Computed values

We ran ωB97X-D3(BJ) on the gas-phase oxidative addition Rh(CH2CHCH2)(CO) + HF → RhH(CH2CHCH2)F(CO) and found that its Hirshfeld (stockholder) charge of rhodium in the product is 0.40 e.